| crystal | space group | theory | remark | K/G | vl [km/s] | shear wave velocity [km/s] | Debye velocity [km/s] | TD [K] | minimum lattice thermal conductivity [W/m-K] |
|---|---|---|---|---|---|---|---|---|---|
| Zr6Os7Ga16 | Fm-3m, no. 225 | DFT-r2SCAN | metallic, and in good metals electrons carry most of the heat | 2.66 | 4.87 | 2.43 | 2.73 | 321 | 0.84 |
| ZnHfTeO6 | P-31c, no. 163 | DFT-r2SCAN | - | 2.79 | 5.27 | 2.59 | 2.91 | 380 | 1.1 |
| Li3SrMnN3 | R-3, no. 148 | DFT-r2SCAN | - | 1.34 | 6.86 | 4.20 | 4.63 | 609 | 1.7 |
| quaternary Heusler MnFeNiGa | - | DFT-r2SCAN | metallic, and in good metals electrons carry most of the heat | 2.16 | 5.21 | 2.79 | 3.11 | 403 | 1.1 |
| Sr4Bi2O | I4mm, no. 107 | r2SCAN+rVV10 | - | 1.48 | 3.55 | 2.12 | 2.34 | 222 | 0.44 |
| CaTi2WO8 | C2/m, no. 12 | DFT-r2SCAN | - | 1.48 | 5.79 | 3.45 | 3.82 | 497 | 1.3 |
| C12H24INaO6 | R-3 | r2SCAN+rVV10 | - | 1.80 | 4.03 | 2.28 | 2.54 | 362 | 1.1 |
| In2(HPO3)3 | P63/m | DFT-r2SCAN | - | 1.46 | 3.40 | 2.03 | 2.25 | 280 | 0.73 |
| Sr4SbI5 | C2/m, no. 12 | r2SCAN+rVV10 | - | 1.73 | 2.72 | 1.55 | 1.72 | 146 | 0.26 |
| Sc2SbS | Pnma, no. 62 | DFT-r2SCAN | metallic, and in good metals electrons carry most of the heat | 1.58 | 5.77 | 3.38 | 3.75 | 398 | 0.89 |
| CeScS3 | Pnma, no. 62 | DFT-r2SCAN | - | 2.04 | 5.56 | 3.02 | 3.37 | 356 | 0.81 |
| Sc4Rh2PdZn | R-3m, no. 166 | DFT-r2SCAN | metallic, and in good metals electrons carry most of the heat | 2.74 | 5.23 | 2.59 | 2.91 | 335 | 0.87 |